DFT results

β-tin monoselenide, (010) biaxial strain, ε = +0.75% by rev-vdW-DF2 -> lattice parameter along the a axis 4.293 Å, lattice parameter b 11.76 Å, lattice parameter c 4.311 Å, mass density 6.031 g cm⁻³, ⟨d_NN⟩ 2.735 Å, smallest first-neighbour distance of tin 2.735 Å; vs measured: unstrained SnSe (Pnma): density = 6.18 g/cm³ (theoretical (fully dense) density)
trigonal Ti3CN2 (P-3m1) by DFT-PBE -> lattice parameter along the a axis 3.026 Å, lattice parameter c 7.408 Å, mass density 5.192 g cm⁻³, ⟨d_NN⟩ 2.128 Å, smallest first-neighbour distance of carbon 2.133 Å, longest C–neighbour distance in the first coordination sphere 2.133 Å
tetragonal WTi2 (I4/mmm), (001) biaxial strain, ε = -0.75% by DFT-PBEsol -> lattice parameter along the a axis 3.167 Å, lattice parameter c 9.528 Å, mass density 9.713 g cm⁻³, ⟨d_NN⟩ 2.681 Å, smallest first-neighbour distance of tungsten 2.681 Å, longest W–neighbour distance in the first coordination sphere 2.681 Å
monoclinic Fe5Co2Ni3 (P2/m) by DFT-PBEsol -> lattice parameter along the a axis 6.080 Å, lattice parameter b 2.481 Å, lattice parameter c 7.402 Å, mass density 8.835 g cm⁻³, ⟨d_NN⟩ 2.470 Å, angle between the a and c axes of the conventional cell 105.3 °
WO2Se (P4/mmm) by DFT-PBE -> lattice parameter along the a axis 3.803 Å, lattice parameter c 5.064 Å, mass density 6.685 g cm⁻³, ⟨d_NN⟩ 2.059 Å
c-boron phosphide by DFT-PBE -> lattice parameter along the a axis 4.549 Å, mass density 2.948 g cm⁻³, ⟨d_NN⟩ 1.970 Å, minimum pair distance r_min around B sites 1.970 Å; vs measured: a = 4.538 Å (sphalerite, 298 K, low-temperature form), density = 2.97 g/cm³ (cubic)
La2YLuO6 (Pm), -1.6% biaxial strain in the (100) plane by DFT-PBE -> lattice parameter along the a axis 6.065 Å, lattice parameter b 3.723 Å, lattice parameter c 6.545 Å, mass density 7.164 g cm⁻³, ⟨d_NN⟩ 2.261 Å, smallest first-neighbour distance of lutetium 2.175 Å
tetragonal PtNiGa2 (P4/mmm), (001) biaxial strain, ε = +1.2% by DFT-PBEsol -> lattice parameter along the a axis 3.052 Å, lattice parameter c 5.730 Å, mass density 12.23 g cm⁻³, ⟨d_NN⟩ 2.560 Å, smallest first-neighbour distance of nickel 2.529 Å, longest Ni–neighbour distance in the first coordination sphere 2.529 Å